{"formula": "gas-phase reaction Mo(OEt)5 → Mo(OH)(OEt)4 + C2H4", "xc": "ωB97M-V//PBE0-D3(BJ)", "remark": "not checked against measurements", "reaction enthalpy at 298 K [kJ/mol]": 59.9, "Gibbs energy of reaction at 298 K and 1 bar [kJ/mol]": 12, "Gibbs energy of reaction at 500 K and 1 bar [kJ/mol]": -22, "Gibbs energy of reaction at 700 K and 1 bar [kJ/mol]": -57}
{"formula": "β-Ga2O3", "case": "chromium-for-gallium substitution, charge +1, spin 1, on the Ga site with 6 O at a mean 2.00 Å, about Cs symmetry, nucleus: Ga with 6 O at 1.93 to 2.10 Å, 3.06 Å from the atom with the most spin, mean of 2 alike", "xc": "r2SCAN on HSE06 geometries", "remark": "the isotropic part lacks core polarization; in a test radical the isotropic part was over 25% off the all-electron value", "isotropic ⁶⁹Ga hyperfine coupling a [MHz]": 43.2, "axial ⁶⁹Ga hyperfine coupling b (A∥ = a + 2b) [MHz]": 1.45}
{"formula": "amorphous indium-gallium oxide (1:2 In:Ga)", "case": "O atom (bonded to 3 Ga; to 2 Ga without the defect; 3.29 Å from the defect) at an O vacancy (charge +2; the missing O was bonded to 2 In and 2 Ga; nearest metals In at 2.1 Å, Ga at 2.4 Å, Ga at 2.5 Å, In at 2.5 Å and Ga at 3.6 Å)", "xc": "DFT-r2SCAN", "remark": "not checked against measurements; a learned potential made the glass; without the cell's charged background, about 0.2 eV higher per unit of positive charge; with the core hole its sign may differ", "initial-state O 1s binding-energy shift (relative to its element's mean in the defect-free film) [eV]": -0.17, "initial-state O 1s binding-energy shift (relative to the same atom without the defect) [eV]": 0.14}
{"formula": "gaseous ZrCl2Br⁺", "case": "singlet, cation of: bromodichlorozirconium", "xc": "ωB97X-D3(BJ)", "Zr-Cl distance (center to ligand) [Å]": 2.250, "Zr-Br distance [Å]": 2.389, "Br-Zr-Cl angle [degrees]": 110, "Cl-Zr-Cl angle [degrees]": 110}
{"formula": "wurtzite Al0.75Sc0.25N with Ca on 8.33% of the cation sites and Hf on 8.33% of the cation sites", "case": "stress-free, one quasi-random Al28Sc12Hf4Ca4N48 cell", "xc": "DFT-PBEsol", "remark": "the same calculation in r2SCAN+rVV10 missed its lab check", "electromechanical coupling kt² [%]": 26.4}
{"formula": "cubic BAs", "sg": "F-43m", "case": "Ti on B's site, neutral, 1 unpaired electron, Ti relaxed off the site, like an interstitial beside a vacancy, 1e20 defects/cm³", "xc": "HSE06 (partly with r2SCAN force constants) + T-matrix and Boltzmann transport", "remark": "the same calculation in r2SCAN missed its lab check; leaves out scattering by the defect's spin or reorientation; rough, as its electronic state depends on the k-points", "lattice thermal conductivity at 300 K (with only the defect's mass change) [W/(m K)]": 432, "lattice thermal conductivity at 300 K (with only the defect's force-constant change) [W/(m K)]": 85.5}
{"formula": "the reaction SiH2F* → SiH2* + F* on Si-terminated C54-TiSi2(111)", "xc": "rev-vdW-DF2", "F-Si distance in the transition state (breaking bond) [Å]": 2.19, "magnitude of the transition state's imaginary frequency (rigid slab) [cm-1]": 141, "net Bader charge on the adsorbate in the transition state [e]": -0.74, "zero-point correction to the forward barrier [eV]": -0.04}
{"formula": "bare Si(100) p(2×2) surface with tilted dimers", "case": "Si atom (in H8NSi3; bonded to 2 H and N, and to Si of the surface) of reacted trisilylamine (split into H8NSi3 (on Si) and H (on Si)), coverage 0.85 per nm²", "xc": "PBEsol ΔSCF on r2SCAN+rVV10 geometries", "remark": "not checked against measurements; other products may be lower", "core-level Si 2p3/2 binding-energy shift (relative to Si bonded to 3 H and N in gaseous SiH3(NSi2H6)) [eV]": -1.28}
{"formula": "the gas-phase dissociative electron attachment e⁻ + GeMeI → GeMe + I⁻", "xc": "B2GP-PLYP-D3(BJ)//ωB97X-D3(BJ)", "remark": "not checked against measurements", "thermochemical threshold energy at 0 K [eV]": 0.01}
{"formula": "cubic Y2O3", "sg": "Ia-3", "case": "vacancy of Y, charge +1, spin 1, on the Y site with 6 O at a mean 2.28 Å, about C1 symmetry, nucleus: O with 3 Y at 2.15 to 2.23 Å, 3.14 Å from the atom with the most spin", "xc": "r2SCAN on HSE06 geometries", "remark": "the state is in doubt", "net spin on the atom (in its Voronoi cell) [electrons]": 0.099}
{"formula": "IrCl2(NH2)⁺ + Cl + 2e⁻ channel in electron ionization of gaseous IrCl3(NH2)", "xc": "CCSD(T)//ωB97X-D3(BJ)", "remark": "not checked against measurements", "thermochemical threshold energy at 0 K [eV]": 10.94}
{"formula": "Ru", "sg": "P63/mmc", "case": "solute Cu on the (0001) surface, unreconstructed, with the A step (close-packed, with a square microfacet), on the vicinal (01-19) surface with terraces 10.5 Å wide on average, between A and B steps in turn, one Cu per 8.1 Å of step, with Cu in place of a top-layer Ru atom in the terrace's middle", "xc": "DFT-PBEsol", "height above the unrelaxed terrace [Å]": 0.02, "shortest Cu-Ru distance [Å]": 2.64}
{"formula": "gas-phase dissociative ionization e⁻ + InMe(O2CH) → In(O2CH)⁺ + CH3 + 2 e⁻", "xc": "B2GP-PLYP-D3(BJ)//ωB97X-D3(BJ)", "remark": "not checked against measurements", "thermochemical threshold energy at 0 K [eV]": 9.76}
{"formula": "gas-phase reaction GaMe2(OSiMe3) → GaMe2 + OSiMe3", "xc": "a collision-limit estimate on r2SCAN-D4//PBE0-D3(BJ)", "remark": "not checked against measurements", "log10 of an upper bound on the high-pressure rate constant in s⁻¹ (200 °C)": -30.8, "log10 of an upper bound on the high-pressure rate constant in s⁻¹ (300 °C)": -22.1, "log10 of an upper bound on the high-pressure rate constant in s⁻¹ (400 °C)": -16.0}
{"formula": "transfer of SiH2 from adsorbed cyclo[CH(SiH2)CHCHCHCH] to the Si-terminated TiSi(210) surface (axes b < c < a) to leave adsorbed cyclopentadienyl", "xc": "harmonic transition-state theory on rev-vdW-DF2", "remark": "this method missed its lab check on barriers; the saddle is mainly another motion than the bond's breaking", "log10 of the forward rate constant in s⁻¹ (200 °C)": 7.6, "log10 of the forward rate constant in s⁻¹ (300 °C)": 8.5, "log10 of the forward rate constant in s⁻¹ (400 °C)": 9.1, "log10 of the backward rate constant in s⁻¹ (300 °C, per site at unit coverages)": 3.9}
{"formula": "isolated neutral P–Re diatomic system", "case": "lowest electronic state found", "xc": "scalar-relativistic r2SCAN", "energy of the next electron configuration found above the lowest (0.3 Å apart) [eV]": 0.62, "energy of the next electron configuration found above the lowest (0.35 Å apart) [eV]": 0.32, "energy of the next electron configuration found above the lowest (0.4 Å apart) [eV]": 0.33, "energy of the next electron configuration found above the lowest (0.6 Å apart) [eV]": 0.17, "energy of the next electron configuration found above the lowest (0.7 Å apart) [eV]": 0.38, "energy of the next electron configuration found above the lowest (0.8 Å apart) [eV]": 0.11}
{"formula": "adsorbate-free W (110) facet", "case": "Cl atom (bonded to 3 W of the surface; one of 3 alike) of reacted Si2Cl6 (split into ClSi (on W), Cl2Si (on W) and 3 × Cl (on W)), coverage 0.88 per nm²", "xc": "r2SCAN on r2SCAN+rVV10 geometries", "remark": "other products may be lower", "Bader charge of Cl (ground state) [e]": -0.61, "Bader charge of Cl (with the core hole, counting its charge) [e]": -0.11, "adsorbate's gain of Bader electrons with the core hole (which overstates the charge transfer)": 0.59, "range of the initial-state Cl 2p3/2 shifts over the like atoms (highest less lowest) [eV]": 0.16}
{"formula": "amorphous oxide with a metal composition of In:Ga:Zn = 5:1:3", "case": "O atom (bonded to 2 In, 1 Ga and 1 Zn; 2.80 Å from the defect) at an O vacancy (charge 0; the missing O was bonded to 2 In and 1 Zn; nearest metals In at 1.4 Å, In at 2.1 Å, Zn at 2.2 Å, In at 3.2 Å and Zn at 3.3 Å)", "xc": "DFT-r2SCAN", "remark": "not checked against measurements; a learned potential made the glass; with the core hole its sign may differ", "initial-state O 1s binding-energy shift (relative to its element's mean in the defect-free film) [eV]": 0.07, "initial-state O 1s binding-energy shift (relative to the same atom without the defect) [eV]": 0.05}
{"formula": "polar orthorhombic ZrO2 (space group 29) with cation-site Ca at 3.12% and compensating O vacancies on 1.56% of the O sublattice", "case": "(111) film at 0% biaxial strain, one quasi-random Zr31CaO63 cell, single domain, axis 1 the long one and 3 along the polarization as counted from fluorite", "xc": "DFT-r2SCAN", "remark": "not checked against measurements", "piezoelectric constant e33 [C/m²]": -1.29, "piezoelectric constant e31 [C/m²]": -1.60, "piezoelectric constant e32 [C/m²]": -1.82, "piezoelectric constant e15 [C/m²]": -0.26, "piezoelectric constant e24 [C/m²]": 0.69}
{"formula": "RhO(chd) adsorbed on Rh(111)", "case": "chd: 1,3-cyclohexadiene", "xc": "r2SCAN+rVV10//rev-vdW-DF2", "remark": "the same calculation in rev-vdW-DF2 missed its lab check; the slab's lower magnetic state isn't used", "formation energy (against Rh(s), CH4(g), H2O(g) and H2(g)) [eV]": 6.45}
{"formula": "Mo native oxide, modeled as a-MoO3 with 4.1 OH/nm²", "case": "reaction Hacac → acac* + H* (by O-H scission; Hacac = acetylacetone (enol)), 1.46 nm² cell", "xc": "HSE06-D3(BJ)//r2SCAN+rVV10", "remark": "r2SCAN+rVV10 missed its lab check on barriers; a structure isn't fully relaxed; one patch of a glass that a learned potential made", "activation barrier (from the adsorbed state) [eV]": 0.17}
{"formula": "(001) face of bare monoclinic WO3", "case": "ordered monolayer of the thiol C6H6S (R-SH → RS* + H*, R = phenyl, H* on a surface anion), 1.84 molecules per nm², 1 per cell", "xc": "optB88-vdW on rev-vdW-DF2 geometries", "remark": "this kind of calculation missed its lab check; such changes were mostly too negative; protons moved, so the layer isn't quite the equation's product", "change in work function on coating (the step in the vacuum level, with no band bending) [eV]": -1.20}
{"formula": "clean GaAs(001)-c(4×4)β surface", "case": "reaction Si2H6(g) → SiH3* + SiH3* (dissociative adsorption) at the two atoms of one dimer (bare As and bare As), the dimer is the middle one of its block, 1.28 nm² cell", "xc": "RPBE//r2SCAN+rVV10", "remark": "r2SCAN+rVV10 missed its lab check on barriers", "activation barrier (from the adsorbed state) [eV]": 1.69, "transition-state energy (relative to the separated reactants) [eV]": 2.03, "overall barrier (largest rise from any state to a later one) [eV]": 2.03}
{"formula": "HexSH adsorbed on bare Co(0001)", "case": "coverage 0.68 per nm², reacted: split into C6H13S (on Co) and H (on Co), 1 S-H bond opened", "xc": "r2SCAN+rVV10", "remark": "this method missed its lab check; other products may be lower", "reactive adsorption energy from the gas (negative if exothermic) [eV]": -2.91}
{"formula": "gaseous Ru(CO)2(NH3)⁺", "case": "doublet, cation of: amminedicarbonylruthenium", "xc": "ωB97X-D3(BJ)", "shortest Ru-C distance (center to ligand) [Å]": 1.845, "longest Ru-C distance (center to ligand) [Å]": 1.918, "Ru-N distance [Å]": 2.178, "C-Ru-C angle [degrees]": 88, "smallest C-Ru-N angle [degrees]": 96, "largest C-Ru-N angle [degrees]": 177}
{"formula": "the gas-phase reaction In(NH2)(NMe2)2 → In(NMe2)2 + NH2", "xc": "CCSD(T)//PBE0-D3(BJ)", "remark": "not checked against measurements; the program warned about an electronic state", "bond dissociation enthalpy at 298 K [kJ/mol]": 291.4}
{"formula": "the gas-phase ion-pair formation e⁻ + AlHI → AlH⁺ + I⁻ + e⁻", "xc": "B2GP-PLYP-D3(BJ)//ωB97X-D3(BJ)", "remark": "not checked against measurements", "thermochemical threshold energy at 0 K [eV]": 7.45}
{"formula": "SiCl4 adsorbed on a free sheet of graphene", "case": "coverage 0.77 per nm², intact", "xc": "RPA@PBEsol//r2SCAN+rVV10", "remark": "not checked against measurements", "adsorption energy (negative if bound) [eV]": -0.36}
{"formula": "Co(acac)2 adsorbed on Al/Co-terminated CoAl(110)", "case": "acac: acetylacetonate", "xc": "rev-vdW-DF2", "longest C-O bond length within the adsorbate [Å]": 1.41}
{"formula": "W-site-doped 2H-WSe2 (P63/mmc) with an atomic ratio Ta/(W + Ta) of 3.12% (5.0×10²⁰ cm⁻³)", "case": "bulk layered crystal, periodic array of neutral dopants, at the undoped r2SCAN+rVV10 lattice, no spin-orbit coupling", "xc": "r2SCAN on r2SCAN+rVV10 geometries", "remark": "the same calculation in HSE06 missed its lab check", "optical effective mass (undoped host with as many holes in rigid bands) [m_e]": 0.885, "unscreened plasma energy (undoped host with as many holes in rigid bands) [eV]": 0.886}
{"formula": "Pd2Si", "sg": "P-62m", "case": "Pd on Si's site paired with one Si vacancy", "xc": "RPBE", "remark": "the same calculation in r2SCAN missed its lab check on diffusion in compounds; may not be converged with the cell's size; the crystal distorts easily, so it may depend on the cell", "migration barrier (along c) [eV]": 0.30, "activation energy of diffusion, formation plus migration (along c, stoichiometric crystal at 300 °C) [eV]": 3.01}
{"formula": "gas-phase dissociation InH2(tBu)⁻ → InH2⁻ + tBu", "xc": "ωB97M-V//ωB97X-D3(BJ)", "remark": "not checked against measurements", "dissociation energy at 0 K [eV]": 1.42}